Relaxed structures from a DFT study of one N2 molecule in amorphous Sc2O3

They can include metastable forms, forms that only their symmetry keeps from distorting, and reference structures, such as a clean host or a free molecule. Many lattices were held, and may come from another functional. Learned potentials proposed many of the starting structures, and made any amorphous part.

A cell of the film with one added N2 (2 N, 63 O and 42 Sc atoms), relaxed in r2SCAN+rVV10:
107
Lattice="10.5868 -0.1743 -0.2127 -0.1764 10.6296 -0.2888 -0.2137 -0.2907 10.9899" pbc="T T T"
Sc 9.619 9.058 -0.447
O 10.153 1.97 -0.151
O 7.829 7.999 -0.163
O 2.231 1.622 -0.056
Sc 1.348 5.724 -0.039
Sc 6.682 5.854 0.186
Sc 5.438 10.423 0.208
O 7.704 3.956 0.603
O 2.422 4.114 0.561
Sc 3.907 7.599 0.625
O 10.416 4.48 0.792
O 6.953 1.221 1.148
O 4.946 3.328 1.063
Sc 2.593 -0.05 1.164
N 10.042 7.449 1.216
Sc 0.953 2.838 1.429
O 9.134 9.98 1.422
O 5.001 6.115 1.535
O 2.349 6.446 1.6
N 9.793 6.474 1.714
O 5.748 8.954 1.659
Sc 7.69 8.509 1.786
O 4.378 0.688 2.005
O 7.485 6.32 2.032
Sc 8.749 4.445 2.199
Sc 3.591 4.703 2.201
O 3.002 8.905 2.178
Sc 8.607 1.319 2.411
O 1.481 0.937 2.611
Sc 5.664 2.197 2.617
O 9.955 2.752 2.643
O 7.436 3.013 3.215
O 1.89 3.711 3.156
Sc 5.845 6.814 3.326
Sc 4.409 9.922 3.25
Sc 2.193 7.383 3.415
O 0.421 8.441 3.381
Sc 0.03 10.306 3.351
O 4.466 3.329 3.666
O 7.742 8.209 3.822
O 3.918 6.028 3.946
Sc 9.662 6.989 4.023
O 9.035 0.344 4.099
Sc 2.639 2.045 4.056
O 9.093 5.005 4.105
O 6.045 0.624 4.376
O 0.9 6.063 4.439
O 5.168 8.476 4.41
Sc 0.318 3.97 4.511
O 3.426 0.285 4.93
O 6.403 5.66 4.922
Sc 7.636 3.864 5.05
Sc 6.941 9.704 5.084
O 1.04 2.054 5.225
Sc 4.541 4.604 5.332
O 2.517 8.056 5.392
O 0.297 10.034 5.54
O 9.167 2.765 5.643
Sc 9.963 0.942 5.832
O 3.447 2.986 5.832
O 9.326 7.396 5.824
Sc 4.935 1.505 6.002
Sc 4.425 7.655 6.196
O 6.054 3.32 6.318
Sc 1.568 6.364 6.33
Sc 2.174 9.912 6.253
Sc 7.494 6.738 6.362
O 0.915 4.398 6.542
O 6.342 8.363 6.656
O 8.577 -0.299 6.758
O 3.503 5.841 6.768
O 8.411 4.917 7.017
Sc 9.866 8.884 7.095
Sc 2.144 2.682 7.248
O 5.975 0.387 7.255
Sc 9.962 3.547 7.308
O 3.305 0.946 7.515
O 5.913 6.041 7.719
O 3.531 8.742 7.66
O 0.617 7.299 7.799
O 0.219 1.902 7.946
O 1.047 9.868 8.076
Sc 6.782 4.205 8.157
O 8.401 7.68 8.154
Sc 7.652 0.307 8.468
Sc 4.569 -0.208 8.631
Sc 9.53 6.135 8.66
O 2.901 3.736 8.753
Sc 4.057 5.502 8.808
O 7.638 2.353 9.023
Sc 6.549 7.752 8.988
O 9.146 10.046 8.987
O -0.109 4.527 9.316
Sc 1.719 8.315 9.29
O 6.185 9.733 9.33
O 7.914 5.217 9.612
Sc 0.468 0.709 9.723
O 5.377 4.068 9.683
O 2.62 6.504 9.922
O 4.773 1.124 10.136
O 5.17 6.801 10.124
Sc 9.087 3.421 10.293
O 0.003 7.183 10.289
Sc 3.403 2.706 10.417
O 3.457 9.201 10.503
Sc 6.225 2.419 10.708
O 0.726 9.595 10.693

A cell of the film with one added N2 (2 N, 63 O and 42 Sc atoms), relaxed in r2SCAN+rVV10:
107
Lattice="10.5868 -0.1743 -0.2127 -0.1764 10.6296 -0.2888 -0.2137 -0.2907 10.9899" pbc="T T T"
O 7.758 7.917 -0.106
O 10.085 1.935 0.092
Sc 1.315 5.817 0.099
Sc 5.525 10.44 0.22
Sc 6.898 5.998 0.307
O 2.455 4.158 0.541
Sc 4.004 7.627 0.632
O 7.671 4.035 0.668
O 10.385 4.655 0.902
Sc 2.626 0.022 1.007
O 4.916 3.314 1.049
O 7.064 1.262 1.125
O 9.089 9.873 1.074
Sc 1.072 2.925 1.498
O 5.216 6.158 1.65
O 2.521 6.457 1.64
O 5.692 8.895 1.669
Sc 7.762 8.598 1.83
O 4.452 0.663 1.877
Sc 9.089 1.193 1.859
Sc 3.7 4.753 2.148
O 2.807 8.992 2.123
O 7.941 6.46 2.159
Sc 8.745 4.405 2.296
O 1.609 1.086 2.449
Sc 5.653 2.295 2.65
O 10.037 2.839 2.66
O 0.2 8.243 3.101
O 2.017 3.733 3.183
Sc 4.165 9.986 3.212
O 7.381 3.118 3.264
Sc 5.88 6.972 3.407
Sc 2.055 7.328 3.401
Sc 0.669 10.165 3.426
N 7.382 0.039 3.457
O 4.591 3.674 3.61
O 9.76 0.392 3.676
Sc 9.464 6.957 3.894
O 7.586 8.28 3.912
Sc 2.795 2.043 4.09
O 3.999 6.308 4.103
O 9.145 4.941 4.192
N 7.205 0.742 4.32
O 4.886 1.211 4.364
O 0.884 6.021 4.43
Sc 0.392 3.951 4.494
O 5.07 8.74 4.521
O 2.707 -0.055 4.638
O 6.47 5.714 4.942
Sc 7.663 3.849 5.081
O 1.129 2.09 5.271
Sc 4.585 4.707 5.332
O 2.355 8.011 5.407
Sc 6.779 9.453 5.48
Sc 10.006 0.855 5.598
O 0.245 9.877 5.571
O 9.033 2.59 5.747
O 3.472 3.081 5.827
O 9.228 7.379 5.78
Sc 4.238 7.625 6.1
Sc 4.949 1.725 6.266
Sc 1.462 6.316 6.348
Sc 2.112 9.88 6.278
O 6.079 3.393 6.396
Sc 7.516 6.604 6.467
O 0.818 4.364 6.593
O 8.582 -0.326 6.698
O 3.433 5.857 6.798
O 6.222 8.183 6.821
O 8.446 4.871 7.079
Sc 9.849 8.85 7.057
O 6.018 0.27 7.187
Sc 2.092 2.688 7.202
O 3.363 0.922 7.419
Sc 9.897 3.396 7.367
O 3.45 8.725 7.648
O 5.913 5.928 7.795
O 0.267 1.829 7.943
O 0.573 7.284 7.852
O 1.026 9.866 8.073
Sc 6.8 4.176 8.246
O 8.427 7.642 8.254
Sc 7.69 0.333 8.466
Sc 4.58 -0.284 8.652
O 2.89 3.727 8.697
Sc 9.599 6.061 8.69
Sc 4.044 5.467 8.822
O 9.125 10.059 8.945
Sc 6.512 7.691 9.011
O 7.723 2.348 9.071
Sc 1.784 8.324 9.258
O 6.217 9.702 9.295
O -0.105 4.445 9.375
O 5.32 3.951 9.633
Sc 0.444 0.674 9.7
O 7.947 5.193 9.66
O 2.62 6.53 9.959
O 4.824 1.12 10.084
O 5.185 6.718 10.174
Sc 3.42 2.731 10.355
Sc 9.103 3.491 10.413
Sc 9.366 8.618 10.393
O 3.533 9.209 10.427
O -0.09 7.095 10.452
O 0.735 9.559 10.618
Sc 6.231 2.449 10.746
O 2.007 1.37 10.789

A cell of the film with one added N2 (2 N, 63 O and 42 Sc atoms), relaxed in r2SCAN+rVV10:
107
Lattice="10.5868 -0.1743 -0.2127 -0.1764 10.6296 -0.2888 -0.2137 -0.2907 10.9899" pbc="T T T"
Sc 1.402 5.848 -0.099
O 7.97 7.852 -0.148
O 10.118 2.128 -0.028
Sc 6.818 5.987 0.262
Sc 5.478 10.288 0.316
O 2.452 4.221 0.505
Sc 4.04 7.531 0.524
O 7.633 4.03 0.64
O 10.209 5.122 0.871
Sc 2.547 0.025 1.037
Sc 9.51 7.067 1.021
O 9.643 10.026 0.985
O 7.047 1.23 1.127
O 4.935 3.245 1.062
Sc 1.107 2.906 1.416
O 2.5 6.58 1.534
O 5.253 6.025 1.589
Sc 9.071 1.222 1.729
O 5.104 8.723 1.762
N 7.379 9.513 1.945
O 4.359 0.64 1.989
Sc 3.746 4.694 2.163
O 7.974 6.321 2.194
Sc 8.545 4.301 2.394
O 1.514 1.156 2.473
O 10.034 2.955 2.489
O 2.284 9.288 2.516
Sc 5.732 2.092 2.677
O -0.122 8.029 2.842
N 7.458 9.693 3.045
Sc 0.283 10.049 2.98
O 1.991 3.833 3.083
Sc 4.168 9.923 3.253
O 7.364 3.016 3.379
Sc 5.883 6.949 3.355
Sc 2.095 7.34 3.368
O 9.552 0.552 3.561
O 4.492 3.313 3.648
O 3.911 6.103 3.892
Sc 2.632 2.122 4.018
Sc 9.386 6.826 4.021
O 9.105 4.803 4.297
O 5.847 0.632 4.413
Sc 0.426 4.105 4.371
O 0.848 6.113 4.353
O 7.558 7.781 4.514
O 5.018 8.533 4.49
O 3.307 0.413 4.947
O 6.349 5.544 4.901
O 0.973 2.264 5.195
Sc 7.553 3.742 5.223
O 0.35 9.967 5.213
Sc 4.493 4.657 5.293
Sc 6.657 9.631 5.265
Sc 9.985 0.881 5.396
O 2.394 8.076 5.378
O 3.378 3.059 5.782
O 9.632 7.114 5.927
Sc 4.851 1.574 6.022
O 8.474 10.188 6.102
Sc 4.276 7.64 6.226
Sc 2.17 10.001 6.183
O 8.637 2.271 6.261
Sc 1.327 6.456 6.321
Sc 7.439 6.756 6.275
O 5.922 3.342 6.42
O 0.758 4.476 6.521
O 3.345 5.876 6.74
O 6.179 8.34 6.822
Sc 9.889 8.892 6.889
O 8.362 4.92 7.014
O 6.136 0.432 7.191
Sc 2.104 2.751 7.217
Sc 9.889 3.514 7.344
O 3.408 1.016 7.516
O 5.828 6.021 7.669
O 3.465 8.863 7.651
Sc 8.01 0.871 7.853
O 0.291 1.972 7.943
O 0.979 9.984 7.855
O 0.666 7.369 7.988
Sc 6.734 4.247 8.194
O 8.47 7.841 8.164
Sc 4.792 -0.202 8.61
Sc 9.559 6.214 8.574
O 2.824 3.783 8.732
Sc 4.001 5.47 8.741
O 9.234 -0.24 9.048
Sc 6.557 7.71 8.962
O 7.738 2.545 9.062
Sc 1.915 8.5 9.133
O -0.131 4.593 9.335
O 6.067 9.54 9.493
Sc 0.474 0.804 9.609
O 5.292 3.966 9.623
O 7.902 5.299 9.592
O 2.606 6.57 9.821
O 4.789 1.075 10.142
O 5.212 6.701 10.115
Sc 9.263 8.932 10.159
Sc 3.456 2.734 10.355
Sc 9.05 3.646 10.386
O 0.736 9.654 10.381
O -0.218 7.203 10.518
O 3.415 9.157 10.576
Sc 6.237 2.387 10.713
O 1.995 1.421 10.864

A cell of the film with one added N2 (2 N, 63 O and 42 Sc atoms), relaxed in r2SCAN+rVV10:
107
Lattice="10.5868 -0.1743 -0.2127 -0.1764 10.6296 -0.2888 -0.2137 -0.2907 10.9899" pbc="T T T"
Sc 6.367 2.666 -0.07
O 3.443 9.304 -0.123
O 2.175 1.676 -0.022
O 7.823 7.914 0.05
O 10.052 2.003 0.056
Sc 1.34 5.86 0.101
Sc 7.015 5.976 0.438
Sc 5.286 10.27 0.401
Sc 4.129 7.434 0.542
O 2.516 4.194 0.56
O 7.713 3.967 0.663
O 10.439 4.655 0.953
O 9.317 9.952 0.968
O 4.94 3.2 1.135
Sc 2.439 0.004 1.176
O 6.976 1.187 1.433
Sc 1.021 2.97 1.47
O 2.596 6.557 1.62
O 5.303 5.986 1.695
O 5.411 8.74 1.818
Sc 9.033 1.183 1.876
Sc 8.258 8.52 1.973
O 4.259 0.636 2.124
Sc 3.767 4.66 2.212
O 7.97 6.327 2.294
Sc 8.703 4.306 2.382
O 1.399 1.082 2.592
O 10.163 8.041 2.649
O 10.016 2.782 2.734
O 2.311 9.205 2.708
Sc 5.771 2.039 2.858
O 1.996 3.804 3.148
Sc 0.395 9.967 3.23
O 7.344 3.154 3.382
Sc 5.892 6.973 3.378
Sc 4.19 9.897 3.35
Sc 2.268 7.253 3.502
O 9.312 0.17 3.601
O 4.494 3.3 3.721
O 7.537 8.257 3.917
Sc 2.658 2.078 4.049
O 3.922 6.043 3.975
Sc 9.418 6.797 3.991
O 9.187 4.798 4.301
O 0.846 6.173 4.419
O 5.919 0.601 4.47
Sc 0.467 4.075 4.476
O 4.983 8.497 4.559
O 3.371 0.397 5.034
O 6.443 5.706 4.971
O 1.012 2.203 5.233
Sc 7.617 3.827 5.218
Sc 6.718 9.646 5.192
Sc 9.94 0.889 5.303
O 0.409 9.999 5.321
Sc 4.551 4.623 5.356
O 2.455 8.023 5.471
O 9.274 7.358 5.834
O 3.404 3.044 5.851
Sc 4.879 1.58 6.115
O 8.71 2.315 6.111
O 8.499 10.231 6.057
Sc 4.356 7.622 6.339
Sc 2.219 9.947 6.308
O 5.981 3.373 6.405
Sc 1.48 6.378 6.389
Sc 7.45 6.759 6.426
O 0.781 4.432 6.571
O 3.425 5.811 6.814
O 6.267 8.366 6.78
O 8.412 4.963 7.039
Sc 9.883 8.943 6.975
Sc 2.071 2.7 7.241
O 6.195 0.489 7.301
Sc 9.849 3.453 7.432
O 3.431 0.987 7.579
O 5.849 6.017 7.744
O 3.466 8.822 7.706
Sc 8.136 0.916 7.767
O 0.604 7.358 7.859
O 0.268 1.905 7.97
O 1.069 9.918 7.995
Sc 6.803 4.224 8.248
O 8.456 7.766 8.34
Sc 4.795 -0.241 8.622
Sc 9.618 6.143 8.626
O 9.222 10.207 8.594
O 8.164 2.723 8.756
O 2.812 3.683 8.782
Sc 4.002 5.338 8.821
Sc 6.534 7.51 9.127
Sc 1.808 8.369 9.302
O -0.066 4.567 9.382
O 5.334 3.676 9.541
O 5.476 9.055 9.581
Sc 0.477 0.732 9.666
O 7.91 5.319 9.664
N 7.561 0.361 9.853
O 2.645 6.487 9.87
O 5.251 6.364 10.23
Sc 9.352 8.664 10.229
O 4.801 0.942 10.264
Sc 3.412 2.646 10.403
Sc 9.131 3.581 10.4
O -0.063 7.163 10.429
O 0.665 9.637 10.534
N 7.37 -0.402 10.654

A cell of the film (63 O and 42 Sc atoms), relaxed in r2SCAN+rVV10:
105
Lattice="10.5868 -0.1743 -0.2127 -0.1764 10.6296 -0.2888 -0.2137 -0.2907 10.9899" pbc="T T T"
Sc 1.39 5.857 -0.065
O 7.918 7.877 -0.134
O 10.103 2.112 -0.019
Sc 6.785 5.958 0.244
Sc 5.485 10.279 0.311
O 2.429 4.213 0.522
Sc 4.054 7.548 0.547
O 7.631 4.01 0.642
O 10.189 5.109 0.895
Sc 9.458 7.092 1.019
O 9.571 9.939 1.005
Sc 2.535 0.005 1.065
O 7.042 1.167 1.145
O 4.942 3.243 1.065
Sc 1.074 2.88 1.431
O 2.515 6.574 1.543
O 5.24 6.04 1.583
Sc 9.024 1.14 1.772
O 5.293 8.755 1.761
O 4.345 0.639 1.979
Sc 3.74 4.694 2.172
O 7.955 6.307 2.195
Sc 8.561 4.286 2.385
O 1.452 1.109 2.494
O 10.01 2.887 2.535
O 2.324 9.261 2.515
Sc 5.742 2.076 2.679
O -0.09 7.987 2.827
Sc 0.229 9.997 2.981
O 1.979 3.811 3.087
Sc 4.217 9.916 3.234
Sc 5.947 7.023 3.3
O 7.345 3.041 3.389
Sc 2.114 7.328 3.385
O 9.357 0.372 3.583
O 4.492 3.287 3.655
O 3.899 6.088 3.886
Sc 2.612 2.099 4.022
Sc 9.388 6.838 4.007
O 9.116 4.816 4.285
O 5.913 0.592 4.369
Sc 0.427 4.102 4.387
O 0.855 6.114 4.381
O 7.581 7.927 4.403
O 5.013 8.522 4.483
O 3.354 0.412 4.93
O 6.373 5.615 4.895
O 0.949 2.24 5.19
Sc 7.564 3.778 5.224
Sc 6.689 9.647 5.207
O 0.358 9.98 5.192
Sc 9.937 0.869 5.348
Sc 4.5 4.667 5.275
O 2.403 8.076 5.396
O 3.365 3.071 5.771
O 9.574 7.154 5.914
Sc 4.863 1.588 5.986
O 8.484 10.2 6.116
Sc 7.444 6.804 6.245
Sc 4.3 7.647 6.227
Sc 2.176 10.007 6.168
O 8.645 2.285 6.251
Sc 1.362 6.449 6.333
O 5.924 3.373 6.403
O 0.769 4.469 6.528
O 3.363 5.878 6.747
O 6.209 8.369 6.785
Sc 9.892 8.909 6.906
O 8.37 4.943 7.015
O 6.143 0.467 7.166
Sc 2.115 2.749 7.228
Sc 9.898 3.512 7.351
O 3.419 1.023 7.484
O 5.841 6.058 7.671
O 3.485 8.868 7.661
Sc 8.012 0.88 7.85
O 0.996 9.992 7.853
O 0.306 1.993 7.98
O 0.661 7.376 7.979
Sc 6.743 4.273 8.191
O 8.477 7.856 8.189
Sc 4.806 -0.176 8.58
Sc 9.555 6.211 8.572
O 2.854 3.775 8.74
Sc 4.003 5.482 8.754
O 9.24 -0.235 9.043
Sc 6.555 7.721 8.967
O 7.734 2.557 9.054
Sc 1.923 8.503 9.136
O -0.131 4.598 9.345
O 6.063 9.56 9.468
Sc 0.472 0.806 9.626
O 7.906 5.307 9.601
O 5.321 4.002 9.651
O 2.6 6.573 9.841
O 4.784 1.092 10.122
O 5.195 6.716 10.114
Sc 9.245 8.925 10.149
Sc 3.444 2.733 10.382
Sc 9.052 3.638 10.39
O 0.726 9.645 10.388
O -0.247 7.194 10.528
O 3.411 9.138 10.616
Sc 6.237 2.38 10.709
O 1.991 1.412 10.896

A cell of the film (63 O and 42 Sc atoms), relaxed in r2SCAN+rVV10:
105
Lattice="10.5868 -0.1743 -0.2127 -0.1764 10.6296 -0.2888 -0.2137 -0.2907 10.9899" pbc="T T T"
O 3.587 9.374 -0.284
O 2.178 1.698 -0.062
O 10.064 2.007 0.049
O 7.831 7.913 -0.027
Sc 1.331 5.89 0.134
Sc 6.971 5.999 0.338
Sc 5.45 10.331 0.299
Sc 4.123 7.503 0.54
O 2.5 4.219 0.555
O 7.683 3.99 0.67
O 10.402 4.674 0.915
O 9.149 10 0.916
Sc 2.528 0.028 1.121
O 4.967 3.231 1.096
O 7.005 1.178 1.179
Sc 1.03 2.968 1.446
O 5.277 6.03 1.617
O 2.588 6.579 1.616
Sc 8.989 1.228 1.839
O 5.534 8.786 1.75
Sc 8.171 8.535 1.92
O 4.34 0.634 2.042
Sc 3.787 4.655 2.177
O 7.926 6.343 2.241
Sc 8.699 4.332 2.345
O 1.453 1.083 2.545
O 10.115 8.106 2.596
O 2.366 9.208 2.638
Sc 5.776 2.081 2.704
O 10.048 2.821 2.682
O 2.022 3.807 3.131
Sc 0.401 10.002 3.204
O 7.431 3.025 3.336
Sc 5.922 6.941 3.347
Sc 4.255 9.919 3.287
Sc 2.315 7.275 3.491
O 9.357 0.239 3.596
O 4.537 3.275 3.7
O 3.951 6.035 3.946
Sc 9.417 6.825 3.935
O 7.549 8.238 3.914
Sc 2.641 2.077 4.041
O 9.169 4.802 4.284
O 5.944 0.586 4.405
Sc 0.469 4.086 4.417
O 0.851 6.2 4.363
O 4.989 8.481 4.509
O 6.463 5.651 4.921
O 3.374 0.378 4.982
O 0.97 2.203 5.214
Sc 7.619 3.749 5.186
Sc 6.719 9.636 5.178
Sc 4.553 4.611 5.34
O 0.408 9.997 5.301
Sc 9.914 0.866 5.36
O 2.46 8.039 5.471
O 3.389 3.039 5.815
O 9.302 7.328 5.801
Sc 4.883 1.556 6.026
O 8.482 10.198 6.126
O 8.65 2.269 6.235
Sc 4.36 7.622 6.307
Sc 2.202 9.947 6.298
O 5.967 3.356 6.381
Sc 1.466 6.39 6.353
Sc 7.47 6.697 6.386
O 0.794 4.437 6.52
O 6.288 8.324 6.747
O 3.417 5.826 6.781
O 8.4 4.892 7.035
Sc 9.846 8.892 6.991
O 6.135 0.441 7.22
Sc 2.108 2.674 7.249
Sc 9.918 3.461 7.352
O 3.406 0.979 7.526
O 5.856 6.017 7.709
O 3.519 8.807 7.731
Sc 8.018 0.792 7.916
O 0.607 7.326 7.853
O 0.275 1.906 8.004
O 1.009 9.896 7.994
Sc 6.764 4.212 8.222
O 8.474 7.739 8.275
Sc 4.779 -0.199 8.621
O 2.833 3.715 8.743
Sc 9.613 6.12 8.658
Sc 4.004 5.412 8.806
O 9.25 -0.398 9.043
Sc 6.545 7.691 9.022
O 7.738 2.492 9.069
O -0.12 4.503 9.339
Sc 1.78 8.363 9.297
O 6.025 9.521 9.48
O 5.294 3.876 9.595
O 7.92 5.26 9.629
Sc 0.428 0.734 9.705
O 2.629 6.507 9.896
O 5.244 6.616 10.149
O 4.768 1.046 10.191
Sc 9.296 8.713 10.231
Sc 3.426 2.707 10.399
Sc 9.092 3.552 10.391
O -0.067 7.169 10.414
O 0.678 9.634 10.57
Sc 6.231 2.386 10.738

A cell of the film with one added N2 (2 N, 63 O and 42 Sc atoms), relaxed in r2SCAN+rVV10:
107
Lattice="10.6758 -0.2415 -0.0293 -0.237 10.7032 0.0977 -0.0267 0.1003 10.9111" pbc="T T T"
Sc 8.216 1.525 0.199
Sc 3.307 2.13 0.155
Sc 6.334 4.077 0.186
Sc 9.004 8.562 0.158
O 9.514 10.411 0.405
Sc 5.547 10.093 0.514
Sc 9.048 5.566 0.637
O 1.484 1.087 0.887
O 2.55 3.855 0.855
O 2.218 7.015 1.03
Sc 6.16 7.108 0.965
O 8.138 3.651 1.061
Sc 3.551 5.551 1.366
Sc 2.568 10.205 1.433
O 0.004 4.887 1.462
O 7.288 8.805 1.497
O 6.505 0.963 1.552
O 9.788 7.278 1.648
O 3.687 1.632 2.137
O 5.458 3.915 2.127
O 7.503 6.034 2.139
O 8.973 1.293 2.175
O 4.303 9.398 2.15
Sc 0.039 0.454 2.326
Sc 9.558 3.167 2.421
Sc 0.905 6.614 2.549
O 4.91 6.63 2.517
Sc 2.38 3.103 2.795
Sc 5.41 2.045 3.049
O 2.29 5.155 2.966
Sc 7.442 10.471 3.019
O 1.529 10.256 3.147
O 0.569 2.413 3.244
Sc 8.573 7.603 3.153
O 9.184 9.549 3.335
Sc 6.129 5.307 3.558
Sc 4.301 8.18 3.742
O 2.263 7.44 4
O 10.173 6.762 4.134
O 6.872 1.058 4.245
O 9.052 3.657 4.264
O 6.33 9.034 4.377
O 3.437 3.548 4.453
O 4.384 1.122 4.844
O 7.594 6.355 4.809
Sc 2.829 5.451 4.911
Sc 2.308 10.675 4.932
O 6.097 3.702 4.969
Sc 0.245 2.952 5.24
O 4.814 6.332 5.22
O 0.786 4.924 5.336
Sc 9.31 5.323 5.405
Sc 7.755 2.41 5.519
Sc 0.86 7.719 5.493
O 3.792 9.266 5.489
O 9.478 1.425 5.631
Sc 5.512 10.547 5.693
O 1.582 1.53 5.777
O 0.839 9.624 5.824
Sc 4.391 2.803 6.025
Sc 7.3 8.128 5.988
O 8.51 9.538 6.516
Sc 10.477 0.024 6.61
Sc 6.322 5.175 6.623
O 2.288 6.711 6.565
O 8.217 4.039 6.824
O 10.239 6.334 6.942
Sc 3.952 7.751 6.937
O 6.718 1.147 6.979
O 2.937 4.059 7.126
O 5.899 8.937 7.296
O 0.281 3.339 7.425
O 7.47 6.662 7.444
Sc 1.112 5.225 7.464
O 5.444 3.694 7.619
Sc 2.048 2.238 7.68
O 3.953 1.305 7.757
O 4.957 6.27 7.981
N 10.451 8.97 8.1
Sc 7.603 10.349 8.234
O 1.356 0.425 8.263
O 9.421 0.845 8.41
N 0.466 8.365 8.353
Sc 9.155 3.031 8.495
O 3.089 8.441 8.603
Sc 5.79 1.95 8.74
Sc 9.104 6.528 8.661
Sc 4.003 4.76 8.882
Sc 6.264 7.531 8.958
Sc 2.873 10.322 9.037
O 8.1 8.597 9.241
O 9.864 4.773 9.356
O 2.022 5.559 9.357
O 1.884 2.639 9.633
O 7.387 2.961 9.627
O 6.857 0.413 9.807
Sc 0.409 0.976 10.037
O 4.773 3.171 10.096
Sc 1.706 7.609 10.098
O 10.251 7.142 10.234
O 7.461 6.278 10.337
O 10.028 2.436 10.467
Sc 0.815 4.181 10.548
O 5.402 8.438 10.474
O 4.065 0.367 10.586
O 1.63 9.59 10.587
O 4.915 5.702 10.779

A cell of the film with one added N2 (2 N, 63 O and 42 Sc atoms), relaxed in r2SCAN+rVV10:
107
Lattice="10.6758 -0.2415 -0.0293 -0.237 10.7032 0.0977 -0.0267 0.1003 10.9111" pbc="T T T"
Sc 3.242 2.148 0.085
Sc 9.01 8.624 0.101
O 9.54 -0.154 0.177
Sc 8.171 1.537 0.225
Sc 6.189 4.023 0.246
Sc 5.583 10.084 0.465
Sc 8.854 5.37 0.58
O 1.42 0.991 0.859
O 2.482 3.79 0.898
O 1.986 6.637 0.852
Sc 6.099 7.113 0.937
O 7.995 3.56 1.163
Sc 3.512 5.473 1.37
O 9.587 7.055 1.432
N 0.331 9.01 1.425
O 10.56 4.56 1.475
O 7.253 8.783 1.48
O 6.525 0.938 1.556
Sc 2.74 10.387 1.557
O 3.744 1.625 2.052
O 5.327 3.898 2.148
O 7.366 5.962 2.135
N 1.188 8.702 2.084
O 8.996 1.257 2.219
O 4.369 9.4 2.178
Sc 0.075 0.502 2.408
Sc 9.5 3.134 2.494
Sc 0.839 6.389 2.526
O 4.833 6.611 2.486
Sc 2.393 3 2.837
O 2.265 5.052 2.989
Sc 7.466 10.419 2.991
Sc 5.434 2.019 3.072
Sc 8.512 7.508 3.065
O 9.23 9.459 3.24
O 0.538 2.441 3.292
O 1.688 10.66 3.349
Sc 6.054 5.291 3.578
Sc 4.274 8.126 3.733
O 2.315 7.348 4.002
O 10.162 6.746 4.058
O 6.919 1.033 4.234
O 9.055 3.632 4.345
O 6.457 9.013 4.38
O 3.443 3.482 4.473
O 7.61 6.332 4.795
O 4.432 1.105 4.851
Sc 2.838 5.4 4.909
Sc 2.616 -0.004 5.043
O 6.119 3.663 4.967
O 4.829 6.286 5.177
Sc 0.209 2.923 5.301
O 0.762 4.921 5.332
Sc 9.327 5.332 5.43
Sc 0.888 7.692 5.479
O 3.869 9.236 5.46
Sc 7.779 2.363 5.559
O 9.493 1.329 5.659
Sc 5.572 10.503 5.659
O 1.542 1.517 5.891
Sc 7.416 8.121 5.994
O 0.917 9.551 5.977
Sc 4.416 2.778 6.056
O 2.339 6.666 6.525
Sc 6.375 5.16 6.63
Sc 10.55 -0.052 6.725
O 8.706 9.403 6.702
O 8.224 4.046 6.843
O 10.322 6.441 6.936
Sc 3.989 7.732 6.883
O 6.694 1.127 6.98
O 2.931 4.025 7.112
O 5.971 8.945 7.241
Sc 1.146 5.249 7.437
O 7.536 6.665 7.435
O 0.24 3.412 7.484
O 5.459 3.692 7.618
O 3.912 1.33 7.744
Sc 2.02 2.247 7.735
O 4.999 6.281 7.949
Sc 7.624 10.399 8.236
O 1.309 0.362 8.386
O 9.402 0.952 8.402
O 3.011 8.468 8.426
Sc 9.119 3.178 8.575
Sc 9.23 6.825 8.608
Sc 5.744 1.931 8.777
Sc 4.012 4.791 8.833
Sc 6.295 7.552 8.936
Sc 2.903 10.307 9.064
O 8.035 8.654 9.249
O 2.049 5.548 9.279
O 9.807 5.024 9.508
O 1.783 2.69 9.654
O 7.326 3.003 9.66
O 6.862 0.436 9.787
O -0.186 8.04 9.821
Sc 0.264 1.112 10.018
Sc 1.785 7.668 9.963
O 4.694 3.206 10.057
O 7.424 6.375 10.347
O 5.334 8.439 10.422
O 4.198 0.511 10.525
O 9.97 2.591 10.476
Sc 0.824 4.316 10.592
O 2.148 9.467 10.706
O 4.875 5.683 10.776
